Calculated properties

amorphous InGaZnO4 with 6.9 OH per nm², etch step *In + *OH + HI(g) → *In-I + H2O(g) (HI turning OH into H2O, with its I going to In), 1.16 nm² cell by r²SCAN+rVV10 (remark: one patch of a glass that a learned potential made; the surface is metastable, as it has a lower form) → d_In-I (new bond, product) 2.77 Å